Simulation summary

DFT-r2SCAN run on zinc-blende GaAs in #216, Mo_Ga defect, defect charge of -1 finished: Mo displacement from the ideal lattice site = 0.00 Å
DFT-r2SCAN run on cubic BAs in F-43m, Mo on B's site, charge -1 finished: Mo displacement from the ideal lattice site = 0.00 Å
DFT-r2SCAN run on 4H-SiC, Mo_C defect, 4H phase, off-center Mo_C(h) in the +2 charge state, akin to a vacancy-interstitial complex finished: Mo displacement from the ideal lattice site = 1.54 Å